Computed values

- rhombohedral RhLi2NaCl6 (R3): r²SCAN formation energy -1.6 eV/atom